Simulation summary

Compound & Space group & System & Method & Remark & Average distance from the Rb site to its 16 nearest neighbors [Å] \\
\hline
tetragonal RbHg$_4$As$_3$ & P4/mmm, no. 123 & on the lattice of CsHg4As3 & PBE & doubtful & 4.000 \\